{"formula": "intermetallic TiMnIr₂", "sg": "Fm3̄m", "xc": "PBE", "volume [Å^3/atom]": 14.6}
{"formula": "Li₂Bi₂Ta₂O₉ (lithium bismuth tantalum oxide)", "sg": "Pbam", "xc": "r2SCAN", "volume [Å^3/atom]": 13.8}